DFT results

chalcopyrite CdSiAs2 (space group I-42d), -1% uniaxial strain along [001] / DFT (r2SCAN) / effective mass of electrons 0.08 m_e
monoclinic C$_{3}$H$_{3}$BrN$_{2}$O$_{3}$ (space group P2$_{1}$/m), +1% biaxial strain in the (100) plane / r2SCAN+D3(BJ) / effective mass of electrons 4.50 m_e
orthorhombic lanthana (La$_{2}$O$_{3}$) (space group Pnma), +0.5% biaxial strain in the (100) plane / DFT (PBEsol) / effective mass of electrons 0.79 m_e
rhombohedral YSc$_{3}$O$_{6}$ (space group R$\bar{3}$) / DFT (r2SCAN) / effective mass of electrons 1.39 m_e
monoclinic arsenic pentachloride (AsCl$_{5}$) (space group P2$_{1}$/c) / rVV10 / effective mass of electrons 0.79 m_e
rhombohedral LiSc$_{2}$BiO$_{6}$ (space group R3), R3 order with 12% unlike pairs / r2SCAN+D3(BJ) / effective mass of electrons 0.51 m_e
cyclododecasulfur (sulfur), at 4.5 GPa / rev-vdW-DF2 / effective mass of electrons 0.42 m_e
trigonal germanium carbide (GeC) (space group P3m1), on the lattice of SiC / DFT (PBEsol) / effective mass of electrons 0.47 m_e
cubic RbKZnTe (space group F$\bar{4}$3m) / DFT (r2SCAN) / effective mass of electrons 0.42 m_e
rhombohedral MgBe$_{4}$SSe$_{4}$ (space group R3m), +3% biaxial strain in the (10-10) plane / DFT (r2SCAN) / effective mass of electrons 0.40 m_e
orthorhombic C$_{2}$H$_{6}$Te$_{2}$ (space group P2$_{1}$2$_{1}$2$_{1}$) / rVV10 / effective mass of electrons 1.00 m_e
rhombohedral InAlO$_{3}$ (space group R3c), -1.5% biaxial strain in the (0001) plane / rev-vdW-DF2 / effective mass of electrons 0.31 m_e